Calculated properties

DD-r²SCAN gives the complex formed by beryllium substituting for silicon and vanadium substituting for silicon in 4H-silicon carbide (minimum-energy configuration at every charge state) (remark: not checked against measurements) a (-2/-1) thermodynamic transition level above the valence band edge of 2.12 eV, a ∂(ε(-1/-2) − E_VBM)/∂P of 13 meV/GPa and a d[EC − ε(-1/-2)]/dP of -10 meV/GPa.
DFT (r2SCAN) predicts that the arsenic-silicon pair (As_{Si}–Si_{i}) in diamond cubic silicon (spin magnetic moments of 1 and 0 μB in charge states +2 and +1, respectively, metastable in charge state +1) (remark: one charge is never the lowest (negative U); it has rearranged away from the named sites; the pair isn't bound at some charges; this method missed its lab check) has a (+1/+2) thermodynamic transition level above the valence band edge of 0.13 eV and a (+1/+2) thermodynamic transition level below the conduction band edge of 0.64 eV.
hybrid DFT (HSE06) predicts that Sb on Se's site in MgZn7Se8 (F-43m) (an ordered alloy, on the 16e site with 4 Zn neighbours at a mean 2.47 Å) (remark: a charge may not be stable; the host's gap may be too narrow; not checked against measurements) has a (+1/+2) thermodynamic transition level above the valence band edge of 0.15 eV and a (+1/+2) thermodynamic transition level below the conduction band edge of 2.34 eV.